molysite (FeCl3) (R-3), sheet, 1 layer by rVV10 (remark: not the ground state) -> mean NN distance 2.413 Å, thickness between the outermost atoms 2.777 Å, a-axis length 6.125 Å
KSb (#14), (010) surface, thickness t = 17.7 Å by PBE -> E$_{surf}$ 0.3 J/m^2
rhombohedral LaFeO$_{3}$ (#167) by LDA -> calculated largest energy gap near the Fermi level 0.740 eV, calculated energy of the lowest unoccupied state relative to the highest occupied state 0.740 eV
Mg$_{2}$PdAg (#123), lithium incorporated on the silver sublattice, 1 in every 8 substituted by r2SCAN -> energy of substitution 0.1 eV
WSSe (#187), bismuth incorporated on the selenium sublattice, 1 in every 8 substituted by PBE+D3(BJ) -> energy of substitution 2.4 eV
MgZnO2 (P3m1) by PBEsol -> calculated band gap 1.7 eV; vs experiment: Mg0.5Zn0.5O (alloy): band gap 4.5 eV (film)
MgScGaO$_{4}$ (#160), neutral magnesium-on-gallium antisite, 28-atom supercell by PBE -> average outward displacement of the defect's nearest neighbors 0.063 Å, maximum host-atom displacement Δr$_{max}$ 0.120 Å
Pb$_{4}$Al$_{2}$TaNbO$_{12}$ (#139) by LDA (remark: doubtful: it includes the strain energy of another functional's geometry) -> excess enthalpy over a mechanical mixture of P4/mmm Pb$_{2}$AlTaO$_{6}$ and P4/mmm Pb$_{2}$AlNbO$_{6}$ 0.108 meV per atom
TaNbN$_{2}$ (#187), (11$\bar{2}$0) surface, thickness t = 7.4 Å by PBEsol -> E$_{surf}$ 2.9 J/m^2
w-BN, (10$\bar{1}$0) surface, thickness t = 4.4 Å by revPBE -> IP 5.6 eV
Te, (10$\bar{1}$1)-cut slab, t ≈ 10 Å, outermost Te atoms replaced with S by HSE06+D3(BJ) -> calculated E$_{g}$ (direct) 0.999 eV
rutile GeO2 (P42/mnm), (001) surface, 7.3 Å film by PBE+D3(BJ) (remark: doubtful: it includes the strain energy of another functional's geometry) -> E$_{surf}$ 2.4 J/m^2
marcasite-type NiSb$_{2}$ by PBE (remark: doubtful: it includes the strain energy of another functional's geometry) -> ΔE$_{f}$ -0.2 eV/atom; vs experiment: formation enthalpy -74.1 kJ/mol (ε)
HfZrNb$_{3}$CN$_{4}$ (#44) by PBE -> ΔE$_{f}$ -1.2 eV/atom
ZnPt (#198), (001) surface, thickness t = 9.7 Å by PBE -> mean density of states in a window of roughly ±0.2 eV centred on E$_{F}$ 0.366 states/eV per atom
BaSrZrTiO6 (F-43m) by SevenNet-0 (machine-learned potential) -> max. Γ phonon freq. (computed cell) 785.6 cm-1
Cu$_{2}$ScGaO$_{4}$ (#164), cadmium incorporated on the scandium sublattice, 1 in every 4 substituted by PBE -> calculated largest energy gap near the Fermi level 0.791 eV, calculated energy of the lowest unoccupied state relative to the highest occupied state 0.000 eV
InGaAlAs3 (Imm2), (010) surface, 6.2 Å film by HSE06@PBE -> E$_{vac}$ − E$_{CBM}$ 4.5 eV
Ga$_{2}$NP (#31), (100) surface, thickness t = 3.5 Å by PBE+D4 -> E$_{vac}$ − E$_{CBM}$ 3.0 eV
SiSn (#187) by RPBE -> calculated E$_{g}$ (direct) 0.193 eV
beta-Si$_{3}$N$_{4}$, neutral silicon vacancy, 28-atom supercell by AM05 (remark: doubtful: the moment doesn't fit the electron count, so bands are partly filled on this k-mesh) -> total spin moment m$_{s}$ of the cell 3.448 μB, maximum local spin moment 0.887 μB
LaYRu6Si4 (P6/mmm) by RPBE (remark: doubtful: it includes the strain energy of another functional's geometry) -> ΔE$_{f}$ -0.6 eV/atom
Nb$_{2}$CO (#187), neutral interstitial oxygen, 36-atom supercell by PBE -> maximum host-atom displacement Δr$_{max}$ 0.243 Å
InGaSe$_{2}$ (#31) by PBE+D3(BJ) -> m$_{e}$* 0.09 mₑ